Simulation summary

Ruddlesden-Popper phase Ca2HfO4, Pbca (No. 61), (001) film strained biaxially by -2% by DD-PBE0 on r2SCAN+rVV10 geometries (remark: not checked against measurements) → calculated energy gap 6.96 eV
ZrO2 (polar orthorhombic Pca2₁) doped with Yb on 12.5% of the cation sublattice and charge-balanced by vacancies on 3.12% of O sites, stress-free, one Zr28Yb4O62 SQS, homogeneous ferroelectric reversal along the tetragonal-mediated path by HSE06 on r2SCAN+rVV10 geometries (remark: 4f levels left out) → calculated energy gap (at the transition state) 5.22 eV
(010) 180° domain wall in orthorhombic Pca21 ZrO2, tetragonal pattern retained, polar layers in registry, εa = 0% and εb = +3% normal to the polar axis by r2SCAN+rVV10 (remark: not checked against measurements) → calculated energy gap (of a single domain, on the supercell's k-mesh) 4.31 eV, calculated energy gap (with the walls, on the supercell's k-mesh) 4.27 eV, E_VBM − E_VBM(single domain) 0.04 eV, conduction band edge relative to a single domain's 0.01 eV
antipolar orthorhombic (Pbca) HfO2 with Gd on 6.25% of the cation sites, Si on 3.12% of the cation sites and compensating vacancies on 1.56% of the O sites, stress-free, one quasi-random Hf29Gd2SiO63 cell by HSE06 on r2SCAN+rVV10 geometries (remark: not checked against measurements; 4f levels left out) → calculated energy gap (counting any defect levels) 5.88 eV
Al- and Ta-codoped o-HfO2 (Pca2₁), Al at 6.25% and Ta at 6.25% of the cation sublattice, zero stress, one Hf28Al2Ta2O64 special quasirandom structure (SQS) by DFT-HSE06 (remark: not checked against measurements) → calculated energy gap (counting any defect levels) 5.48 eV
La-doped monoclinic HfO2 (P21/c) with La on 6.25% of cation sites and charge-compensating vacancies on 1.56% of O sites, zero stress, one Hf30La2O63 special quasirandom structure (SQS) by HSE06 on r2SCAN+rVV10 geometries (remark: not checked against measurements) → calculated energy gap (counting any defect levels) 5.14 eV
Sc-doped m-HfO2 (space group P21/c), 6.25 cat.% Sc, with 1.56% compensating and 3.12% uncompensated vacancies on the O sites, zero stress, one Hf30Sc2O61 special quasirandom structure (SQS) by DFT-HSE06 (remark: not checked against measurements) → calculated energy gap (counting any defect levels) 1.64 eV
rock salt AlN with Si on 12.5% of the cation sites and compensating vacancies on 4.17% of the cation sites, stress-free, one quasi-random Al40Si6N48 cell by HSE06 on r2SCAN+rVV10 geometries (remark: this method missed its lab check) → calculated energy gap (counting any defect levels) 5.39 eV
ZrO2 (polar orthorhombic Pca2₁) doped with Ca on 3.12% of the cation sublattice and charge-balanced by vacancies on 1.56% of O sites, (111) layer biaxially strained by -3%, one Zr31CaO63 quasirandom cell, no configurational averaging by DFT-PBEsol (remark: not checked against measurements) → calculated energy gap (counting any defect levels) 3.56 eV
single MoS2 sheet on a polar monolayer Ga2S3 substrate of the α-In2Se3 structure type, (2×2)/(√3×√3)R30° supercell, polar layer strained to match, polarization pointing toward MoS2 on its tetrahedral side by HSE06 on r2SCAN+rVV10 geometries (remark: not checked against measurements) → calculated energy gap 1.85 eV
Mg/Si co-doped rocksalt GaN with 16.7% Mg and 16.7% Si on the cation sites, zero stress, one Ga32Mg8Si8N48 special quasirandom structure (SQS) by DFT-PBEsol (remark: the same calculation in HSE06 missed its lab check) → calculated energy gap (counting any defect levels) 1.32 eV
Ruddlesden-Popper phase Sr3Ti2O7, (001) film at +3% biaxial strain, space group Cmc21 by DD-PBE0 on r2SCAN+rVV10 geometries (remark: not checked against measurements) → calculated energy gap 3.99 eV
zinc-blende-type AlN alloyed with Zn and Ta at cation fractions of 8.33% and 4.17%, respectively, zero stress, one Al42Zn4Ta2N48 special quasirandom structure (SQS) by HSE06 on r2SCAN+rVV10 geometries (remark: this method missed its lab check) → calculated energy gap (counting any defect levels) 2.46 eV
HfO2 (polar orthorhombic Pca2₁) doped with Mg on 3.12% of the cation sublattice and charge-balanced by vacancies on 1.56% of O sites, mechanically free, single SQS configuration Hf31MgO63, uniform polarization flip, spacer layers turn polar and polar layers turn into spacers by HSE06 on r2SCAN+rVV10 geometries (remark: another path to the same state is lower) → calculated energy gap (at the transition state) 5.48 eV
polar orthorhombic (Pca21) ZrO2 with In on 6.25% of the cation sites and compensating vacancies on 1.56% of the O sites, (001) film at -2% biaxial strain, one quasi-random Zr30In2O63 cell by HSE06 on r2SCAN+rVV10 geometries (remark: not checked against measurements) → calculated energy gap (counting any defect levels) 4.95 eV
tetragonal P42/nmc Hf0.5Zr0.5O2 with Gd substituting 12.5% of the cation sites and charge-compensating vacancies on 3.12% of the O sites, Hf14Zr14Gd4O62 SQS supercell, one configuration, matched to the polar phase's (111) plane at 0% biaxial strain, own lowest-energy orientation by DFT-r2SCAN (remark: not checked against measurements; the tetragonal cell is distorted, and is tetragonal only on average; nearer to cubic than to tetragonal; 4f levels left out) → calculated energy gap (counting any defect levels) 4.42 eV
wz-Al0.75Sc0.25N with Hf and compensating vacancies on 6.25% and 2.08% of the cation lattice sites, respectively, (0001) layer biaxially strained by -2%, one Al32Sc12Hf3N48 quasirandom cell, no configurational averaging by HSE06 on r2SCAN+rVV10 geometries (remark: this method missed its lab check) → calculated energy gap (counting any defect levels) 3.61 eV
hexagonal GaN (layered, sheets fixed flat) with an average Sc cation-site occupancy of 41.7% and the dopants limited to every second layer perpendicular to c, Ga28Sc20N48 supercell, cell shape and volume relaxed to zero stress by DFT (LDA) (remark: the same calculation in HSE06 missed its lab check) → calculated energy gap (counting any defect levels) 0.83 eV
180° domain wall on the (11-20) plane in wurtzite CdSe, armchair inversion domain wall, biaxial strain of -3% normal to the polar axis by r2SCAN+rVV10 (remark: not checked against measurements; small changes of the gap are unreliable) → calculated energy gap (of a single domain, on the supercell's k-mesh) 0.99 eV, calculated energy gap (with the walls, on the supercell's k-mesh) 1.04 eV, E_VBM − E_VBM(single domain) 0.01 eV, conduction band edge relative to a single domain's 0.06 eV
polar orthorhombic (Pca21) HfO2, (111) film at +1% biaxial strain, uniform polarization reversal with the polar and spacer layers swapping roles by HSE06 on r2SCAN+rVV10 geometries → calculated energy gap (at the transition state) 6.61 eV
wurtzite AlN with Zn on 8.33% of the cation sites and Hf on 8.33% of the cation sites, (0001) film at +2% biaxial strain, one quasi-random Al40Zn4Hf4N48 cell by r2SCAN+rVV10 (remark: the same calculation in HSE06 missed its lab check) → calculated energy gap (counting any defect levels) 2.88 eV
wurtzite Al0.83Sc0.17N with In on 16.7% of the cation sites, stress-free, one quasi-random Al32Sc8In8N48 cell, uniform polarization reversal through the layered hexagonal structure by HSE06 on r2SCAN+rVV10 geometries → calculated energy gap (at the transition state) 3.20 eV
Zn and Si co-doped wurtzite AlN (25% and 25% of cation sites, respectively), zero stress, one Al24Zn12Si12N48 special quasirandom structure (SQS) by DFT-HSE06 (remark: this method missed its lab check) → calculated energy gap (counting any defect levels) 3.65 eV
anti-aligned SnSe2-on-ZrSe2 bilayer in the AbC AcB registry, site order bottom to top, uppercase = anion, coherently strained layers by HSE06 on r2SCAN+rVV10 geometries (remark: not checked against measurements) → calculated energy gap 1.13 eV